DFT results

crystal	space group	case	theory	remark	result
MgIn3Sn2	Cmmm	(010) surface, 21.4 Å film	optB88-vdW	doubtful: it includes the strain energy of another functional's geometry	γ_surf 0.43 J/m^2
Fe2Pd3Ni	C2/m	(1 0 0) surface, slab thickness = 15.8 Å	HSE06	-	calculated energy gap 0.00 eV
MgCu4Sn	F-43m	Sb_Sn, on 1 of 4 sublattice sites	r2SCAN	-	mean density of states in a window of roughly ±0.4 eV centred on EF 0.137 states/eV per atom
Na2FeSe2	Ibam	Vac_Na^×, 30-site supercell	HISS	not the ground state	net spin magnetic moment per cell 25 Bohr magnetons; largest atomic spin magnetic moment 3.814 Bohr magnetons
LaScPd2Ga2	P-3m1	(10-10) surface, slab thickness = 7.7 Å	PBEsol	-	work function 3.81 eV
Ti4AgZn	P4/mmm	-	PBEsol	-	mean density of states in a window of roughly ±0.4 eV centred on EF 0.832 states/eV per atom; polycrystalline shear modulus in the Voigt-Reuss-Hill approximation 53.51 GPa; E_Hill 140.4 GPa; elastic stiffness constant C11 198.2 GPa; elastic stiffness constant C12 57.56 GPa; elastic stiffness constant C13 115.7 GPa
ordered WSe0.5Te1.5	Pmc21	-	LDA	doubtful	me* 0.49 m₀
Ba3Pd7In2	-	(100) slab, ≈14-Å-thick layer, indices in the ordered crystal's lattice basis	HSE06	-	calculated energy gap 0.00 eV